EuTiSi2O7 [Cmcm] was studied in PBE+U, where its E_f equals -3.38 eV atom⁻¹.
orthorhombic ordered Mg0.25Zn0.75O [#31] was studied in PBE+D3 (remark: doubtful: it includes the strain energy of another functional's geometry), where its E_f equals -1.75 eV atom⁻¹.
Within PBE+U, orthorhombic Rb4MnPd3F12 [#65] is found to have an E_f of -2.35 eV atom⁻¹.
orthorhombic SrAl2HfO6 [#44] was studied in DFT-PBEsol, where its E_f equals -3.14 eV atom⁻¹.
Within DFT-PBE, hexagonal ordered Ta0.5Nb0.5C [#174] is found to have an E_f of -0.13 eV atom⁻¹.
Within DFT-PBE, Ba2SrHf3O9 [Cmmm] is found to have an E_f of -3.43 eV atom⁻¹.
Within DFT (LDA), orthorhombic LiTaO3 [#62] (remark: doubtful: it includes the strain energy of another functional's geometry) is found to have an E_f of -2.91 eV atom⁻¹. As measured, LiTaO3 (hexagonal, R3c) has a formation enthalpy of -1419.2 kJ/mol (298 K).
Within DFT-r2SCAN, GeSi7C7Sn [P3m1] (remark: doubtful: it includes the strain energy of another functional's geometry) is found to have an E_f of 0.07 eV atom⁻¹.
Within DFT-PBE, orthorhombic SnTiN2 [#46] (remark: doubtful: it includes the strain energy of another functional's geometry) is found to have an E_f of -0.61 eV atom⁻¹.
Within DFT-PBE, tetragonal Ba2GaFeO4F2 [#139] (remark: doubtful: it includes the strain energy of another functional's geometry) is found to have an E_f of -2.33 eV atom⁻¹.
Within DFT-PBEsol, orthorhombic MnFeF4 [#65] is found to have an E_f of -2.06 eV atom⁻¹.
Within DFT-PBEsol, tetragonal Sr2AgGaO4 [#123] (remark: doubtful: it includes the strain energy of another functional's geometry) is found to have an E_f of -2.07 eV atom⁻¹.